Calculated properties

At the rev-vdW-DF2//r2SCAN+rVV10 level, the ligand transfer Cl* + Al(CH3)3 → CH3* + AlCl(CH3)2, which hands CH3 to a top Cu atom (originally bonded to 3 Cl) on (110) CuCl surface (1.60 nm² slab cell) (remark: not checked against measurements; the whole slab distorted, so it may not be the real surface) shows an energy of the lowest-energy bound state located relative to the separated reactants of -0.74 eV. According to LDA, Ge,Ce-codoped polar orthorhombic Hf0.5Zr0.5O2 (Pca2₁) with 6.25% Ge and 6.25% Ce on the cation sites (mechanically free, single Hf14Zr14Ge2Ce2O64 SQS, monodomain, long axis as 1, polarization as 3, sign of P taken from the fluorite reference) (remark: not checked against measurements) has an elastic constant C11 of 344 GPa, an elastic constant C22 of 383 GPa, an elastic constant C33 of 379 GPa, an elastic constant C23 of 140 GPa, an elastic constant C13 of 124 GPa and an elastic constant C12 of 142 GPa. At the HSE06-D3(BJ)//r2SCAN+rVV10 level, the etch step (*O)3Si(NH2) + HCl(g) → (*O)2SiCl(NH2) + *OH (HCl breaking the Si-O back bond) on α-cristobalite SiO2(101) with 4.9 NH2 per nm² (1.63 nm² cell) (remark: not checked against measurements; the surface is metastable, as it has a lower form) shows a reaction energy from separated reactants to product of 0.77 eV and a product energy relative to the separated reactants at the best site found of 0.13 eV. According to G0W0 from r2SCAN + r2SCAN relaxation energies, Be on the Y site (Be_Y) in YAl3N4 (yttrium aluminum nitride) (space group Cm, No. 8) (alloy with an ordered atomic arrangement) (remark: a charge may not be stable; the host's gap may be too narrow; not converged with the cell's size; not checked against measurements) has an ε(+1/0) − Ev of 1.69 eV and an ε(0/-1) − Ev of 1.48 eV. At the LAK with a full core hole on r2SCAN geometries level, an O atom (neighbours Ga at 1.93 Å (which has 4 O), Ga at 1.96 Å (4 O), Ga at 2.00 Å (5 O); 1.98 Å from the defect) at an O vacancy (charge +2; the missing O was bonded to 3 Ga; nearest metals Ga at 1.8 Å, Ga at 2.0 Å, Ga at 2.3 Å, Ga at 2.5 Å and Ga at 3.2 Å) in non-crystalline In-Ga oxide of metal composition In:Ga = 1:5 (smeared by 1 eV, energy axis anchored to the peak position measured for ZnO) (remark: not checked against measurements; a learned potential made the glass; includes a lasting rearrangement of the glass) shows an O K-edge absorption cross section at the 1st of 2 peaks of 1.44 Mb and a σ_peak (O K-edge, 2nd of 2 peaks) of 0.74 Mb. At the r2SCAN with HSE06 band edges level, Se on O's site in anatase TiO2 (space group I41/amd) (remark: such peaks were too low in GaN) shows a PL peak position for radiative electron capture by the +5 charge state of 0.78 eV. At the HSE06 + one-dimensional multiphonon theory level, Pd on the Sn site (Pd_Sn) in rutile SnO2 (total magnetic moment 0 μB for q = 0 and 1 μB for q = -1) (remark: other routes probably dominate; such values missed their lab check badly, and real capture can be far faster) shows a hole-capture cross section of the -1 charge state at room temperature, direct multiphonon process of 9.9e-24 cm², a hole-capture cross section of the -1 charge state at 150 K, direct multiphonon process of 2.7e-24 cm², a hole-capture cross section of the -1 charge state at 450 K, direct multiphonon process of 7e-23 cm², a hole capture coefficient Cp at room temperature by direct multiphonon capture, initial charge state -1 of 9.8e-17 cm³/s and an apparent activation energy Eσ for hole capture at charge -1, from the cross-section near 300 K of 0.10 eV. At the HSE06 level, the Al-Si pair (Al_Y–Si_Y) in cubic Y2O3 (charge 0, spin 1/2, on the Y site with 6 O at a mean 2.28 Å and the Y site with 6 O at a mean 2.28 Å, about C1 symmetry, nucleus: Y with 6 O at 2.20 to 2.72 Å, with the most spin) (remark: hardly checked against measurements for such a metal; this charge is never the stable one; the orbital term is left out, and may be large; the isotropic part lacks core polarization) shows an yttrium-89 principal hyperfine coupling closest to zero of -80.6 MHz, a ⁸⁹Y HFC principal value (middle in magnitude) of -81.7 MHz and a ⁸⁹Y principal hyperfine coupling constant (largest in magnitude) of -94.9 MHz. At the r2SCAN level, the As-Zn pair (As_Ga–Zn_Ga) in zincblende GaAs (space group F-43m, No. 216) (in the q = -1 charge state) shows a Bader charge of one As atom 1.4 Å from the defect center of -0.53 e, a Bader charge of one As atom 2.0 Å from the defect center of 0.21 e, a mean Bader charge on the 2 As atoms in the lower-valued of 2 groups at 3.2 Å from the defect centre of -0.67 e, an average Bader charge of 2 As atoms 3.2 Å from the defect center (higher-valued of 2 types at that distance) of -0.57 e, an average Bader charge of 2 Ga atoms 3.5 Å from the defect center of 0.66 e and a Bader charge of one As atom 4.3 Å from the defect center of -0.67 e. According to DD-r2SCAN + one-dimensional multiphonon theory with HSE06 coupling, the C-La pair (C_O–La_Hf) in monoclinic HfO2 (space group P2_1/c, No. 14) (O site, CN = 3 (Hf), d_avg = 2.08 Å, M = 1 μB (q = +2), 2 μB (q = +1), metastable at q = +1) (remark: it has rearranged away from the named sites; one charge is never the lowest (negative U); from an extrapolated curve; other routes probably dominate; such values missed their lab check badly, and real capture can be far faster) has a direct NMP electron capture cross section, 300 K, charge state +2 of 7.3e-17 cm². According to LAK ΔSCF on r2SCAN geometries, a Ti atom (bonded to 5 N at 2.05 to 2.12 Å; 2.3 Å from the defect's centre; in the electrode's outer plane) at an O vacancy (2.2 Å into the monoclinic HfO2(010) from the electrode's outer plane) in a stack of monoclinic HfO2(010) between TiN(001) electrodes (remark: atoms' shifts narrowly missed their lab check; one small model of the interface; the stack has a lower, rebuilt form) has a Ti 2p binding energy shift with respect to the same atom without the defect of -0.16 eV. According to HSE06, Ir on Si's site in 4H-SiC (space group P63mc) (4H polytype, charge -1, spin 1, on the hexagonal site of Si, about Cs symmetry, nucleus: C with 3 Si at 1.84 to 1.85 Å and 1 Ir at 2.04 Å, 2.04 Å from the atom with the most spin) (remark: the ground state is unsure) has an A_iso(¹³C) of 4.61 MHz, a ¹³C anisotropic hyperfine parameter b (A∥ = a + 2b) of 5.30 MHz, a ∫(ρ↑ − ρ↓) dV over the atom's Voronoi cell of 0.156 electrons, a spin-up minus spin-down s occupation in the atom's PAW sphere of 0.003 electrons and a PAW-sphere p spin population of the atom of 0.062 electrons.